r2SCAN+U shifted to the HSE06 gap run on CoFeAlO4 (space group P41) finished: n∞ = 2.03, ε_inf = 4.13, RI at 589 nm = 2.13, long-wavelength birefringence = 0.007, optical anisotropy Δn (589 nm) = 0.016, direct absorption edge (α = 1 μm⁻¹) = 2.61 eV
r2SCAN+U+rVV10 shifted to the HSE06 gap run on CsMnMoCl6 (space group P312, no. 149) finished: n∞ = 1.74, ε_inf = 3.01, RI at 589 nm = 1.77, long-wavelength birefringence = 0.010, optical anisotropy Δn (589 nm) = 0.013, Vd = 31